DFT results

the gas-phase ligand exchange RuOF4 + GeH4 → RuH(O)F3 + GeH3F by ωB97X-D3(BJ) (remark: a species has a lower, rearranged form) → reaction entropy at 298 K and 1 bar 30.3 J/(mol K), zero-point contribution to the reaction enthalpy 3.4 kJ/mol